DFT results

1. Rb₄AgBr₃ in Cmmm: r²SCAN+rVV10 shifted to the HSE06 gap refractive index at 589 nm (along a) 1.93, refractive index at 589 nm (along b) 1.92, refractive index at 589 nm (along c) 2.11
2. Na₂O₂ in P6̄2m: r2SCAN hole mass (in the ab plane) 5.2 m_e, hole mass (along c) 2.2 m_e
3. Pd₉Au₂Bi in P4/mmm: r2SCAN unscreened plasma energy of free electrons 3.08 eV, least unscreened plasma energy over polarisations 3.00 eV, plasmonic quality −ε1/ε2 at 633 nm 0.54, sunlight absorbed by an opaque piece 32 %, daylight through a 10 nm film 24 %, width of hyperbolic range 0.00 eV
4. YTi₄Ir₅ in P4/mmm: r2SCAN volume 15.9 Å³ per atom
5. Pt₂AuB in R3m: r2SCAN plasma frequency 5.09 eV, rms Fermi velocity 7.27 ×10⁵ m/s, resistivity times mean free path 14.9 ×10⁻¹⁶ Ω m², lowest plasma frequency 4.40 eV, highest plasma frequency 6.24 eV, resistivity times mean free path along best axis 11.1 ×10⁻¹⁶ Ω m²
6. Sc₆OsO₁₂ in R3̄: r2SCAN electrons per atom (filled shells, Sc 3d) 1.2, band centre from the valence band top (filled shells, Sc 3d) -3.58 eV, electrons per atom (filled shells, Os 5d) 5.0, band centre from the valence band top (filled shells, Os 5d) -5.20 eV, electrons per atom (filled shells, O 2p) 4.9, band centre from the valence band top (filled shells, O 2p) -3.23 eV
7. NiSO₄ in Pmn2₁: r²SCAN+U distance to the next valence band of its spin 0.00 eV
8. BiTiSbO6 in P312: GW (G0W0@r²SCAN) computed least direct gap 3.55 eV, quasiparticle weight at valence top 0.77, quasiparticle weight at conduction bottom 0.75, computed band gap with spin-orbit coupling 3.43 eV, computed least direct gap with spin-orbit coupling 3.43 eV